| compound | method | remark | inverse interface capacitance 1/Ci (ions frozen) [m²/F] | EOT increase with ions held fixed [Å] |
|---|---|---|---|---|
| Ca(OH)2 (0001) [P-3m1]/RuO2 (100) [P42/mnm] | r²SCAN+rVV10 | an idealized interface; this method failed its lab check | -2.0 | -0.7 |
| LaOCl (001) [P4/nmm]/Co (10-10) [P63/mmc] | r²SCAN+rVV10 | an idealized interface; this method failed its lab check | -1.1 | -0.4 |
| Al2O3 (100) [C2/m]/Al (100) [Fm-3m] | r²SCAN+rVV10 | an idealized interface; this method failed its lab check | 4.9 | 1.7 |
| Fd-3m MgAl2O4(100) on Fm-3m VN(100) | r²SCAN+rVV10 | an idealized interface; this method failed its lab check | 0.8 | 0.3 |
| HfSiO4 (101) [I41/amd]/single-layer MoS2 | r²SCAN+rVV10 | an idealized interface; this method failed its lab check | 7.5 | 2.6 |
| HfO2 (100) [Pca21]/Ni (100) [Fm-3m] | r²SCAN+rVV10 | an idealized interface; this method failed its lab check | -0.3 | -0.1 |
| SiO2 (001) [I-42d]/Nb (100) [Im-3m] | r²SCAN+rVV10 | an idealized interface; this method failed its lab check | -5.1 | -1.8 |
| Pnma LaLuO3(111) on I41/amd Mo2N(101), which rearranged | r²SCAN+rVV10 | an idealized interface; this method failed its lab check | 1.0 | 0.3 |